When a neutral S atom on Si's site in Br-terminated Si(001)-(2×1) (2.36 nm² cell) is calculated with RPBE//r2SCAN+rVV10 (remark: r2SCAN+rVV10 missed its lab check; includes a rearrangement of the surface), the segregation energy from the ninth atomic layer to the third atomic layer (under a dimer row) (negative if favourable) is -0.16 eV.